First-principles data

Crystal & Space group & Case & Method & Remark & Principal ¹¹B hyperfine value (smallest in size) [MHz] & Principal ¹¹B hyperfine value (middle in size) [MHz] & Principal ¹¹B hyperfine value (largest in size) [MHz] & Core-polarization part of the isotropic ¹¹B hyperfine coupling [MHz] \\
\hline
h-BN & P63/mmc & Al on B's site next to a vacancy of N, at the measured lattice, charge 0, spin 1/2, about C2 symmetry, nucleus: B with 3 N at 1.44 Å, 2.47 Å from the atom with the most spin, mean of 2 alike & HSE & in a test radical the isotropic part was over 25% off the all-electron value & 12.3 & 12.7 & 17.7 & -1.21 \\